First-principles data

V-W compound V2W [P-3m1], (10-10) face, slab thickness = 11.0 Å by r²SCAN => computed E_gap 0.00 eV
gallium vanadate [C2/m] by HISS => computed E_gap 4.53 eV
CoCuCl3I [P1] by GGA-PBEsol => computed E_gap 0.00 eV
LaPdGeN [P4/nmm], (100) surface, 5.9 Å film by r²SCAN => computed E_gap 0.00 eV
Cd2Zn3S5 (cadmium zinc sulfide) [Cm], (010) face, slab thickness = 3.9 Å by r2SCAN+D3(BJ) => computed E_gap 2.88 eV
CdPb2S2Se(010) surface [P1], slab thickness = 8.4 Å by HSE => computed E_gap 1.84 eV
Ca5Zn4Ge (calcium zinc germanide), (110) film, thickness t ≈ 10 Å (ordered-cell indices), Li substitution at the outermost Ca sites by HSE => computed E_gap 0.00 eV
SrSiVBiO8 [P3] by HSE => computed E_gap 3.19 eV